Calculated properties

At the PET-OMat-S (machine-learned potential) level, AuCrTe2 in P-3m1, No. 164 (-1% equibiaxial strain in (11-20)) shows an elastic strain energy of 1.004 meV/atom and an average in-plane stress (tensile positive) of -0.678 GPa. At the SevenNet-0 (machine-learned potential) level, 15R-SZn (uniaxial strain ∥ [1-100]: -1%) shows an elastic strain energy of 0.544 meV/atom and a uniaxial stress (tension positive) of -0.851 GPa. According to PET-OMat-S (machine-learned potential), ZrTa2W3C6 in Cm (+0.8% uniaxial strain along [010]) has an elastic strain energy of 0.951 meV/atom and a uniaxial stress (tension positive) of 3.266 GPa. According to DFT (r2SCAN), Ga4Na9 in Cmcm, No. 63 (-4.5% equibiaxial strain in (001)) (remark: doubtful) has an elastic strain energy of 17.12 meV/atom.